Calculated properties

We ran optB88-vdW//PBE0-D3(BJ) on the gas-phase reaction CoCp(CO)2 → Co(CO)2 + Cp (remark: not checked against measurements) and found that its heat of reaction, ΔH, at 298 K is 359.6 kJ mol⁻¹. When the gas-phase ligand exchange B(CH3)3 + Zn(C2H5)2 → B(CH2CH3)(CH3)2 + Zn(C2H5)(CH3) is calculated with r²SCAN-D4//ωB97X-D3(BJ) (remark: not checked against measurements), the reaction enthalpy ΔHr (298 K) is -12.0 kJ mol⁻¹.